1. Sb3Te2S (P-3m1): HSE06 with spin-orbit coupling band gap by HSE06 with spin-orbit coupling 0.09 eV, inversion energy by HSE06 (negative if inverted) -0.32 eV